Computed values

| Crystal | Symmetry | Method | Remark | Formation energy [eV per atom] | measured |
|---|---|---|---|---|---|
| TiTaWC₃ | I4mm | RPBE | doubtful: it includes the strain energy of another functional's geometry | -0.49 | - |
| Mo2AsP | P-6m2 | r2SCAN | - | -0.49 | - |
| TaMoN | R3m | PET-OMat-S (machine-learned potential) | - | -0.50 | - |
| AgCu₂Sb | P6̄m2 | PBEsol | - | 0.19 | - |
| TiMoAlC | P6₃mc | PBEsol | - | -0.57 | - |
| GaBPSb | P3m1 | LDA | - | -0.03 | - |
| Zr2RuC | P63/mmc | PET-MAD-S 1.6 (machine-learned potential) | - | -0.60 | - |
| B2 MgAu | - | optB88-vdW | - | -0.64 | - |
| YPS₄ | I4̄ | AM05 | - | -0.86 | - |
| CdTe | P63/mmc | BLYP | - | -0.27 | CdTe (zincblende, F-43m): formation enthalpy -0.518 eV/atom |
| TiNb₂C₃ | P3̄m1 | r2SCAN | - | -0.83 | - |
| Cu₃AgBr₄ | Pm3̄m | BLYP | doubtful: it includes the strain energy of another functional's geometry | -0.15 | - |
| In₂AlAs₂Sb | I4̄m2 | r2SCAN | - | -0.37 | - |
| ScPb₃Se₄ | Pm3̄m | PBEsol | - | -0.68 | - |
| VTa₃N₄ | P6̄m2 | PBEsol | - | -1.30 | - |
| NbSiC | P4/nmm | revPBE | - | -0.09 | - |